Computed values

We ran DFT (r2SCAN) on Ga5In6Sn (space group C2/m, #12) and found that its interband contribution to ε_2 at 3 eV is 8.1 and its interband contribution to ε_2 at 5 eV is 1.5.
We ran r2SCAN+rVV10 on PtTe2 (platinum ditelluride) (space group R-3m, #166) (remark: metallic, and in good metals electrons carry most of the heat) and found that its Pugh ratio (K/G) is 2.10, its longitudinal elastic wave velocity (v_l) is 2.68 km s⁻¹, its transverse sound velocity is 1.44 km s⁻¹, its v_m is 1.61 km s⁻¹, its θ_D is 160 K and its κ_L,min is 0.34 W/m-K.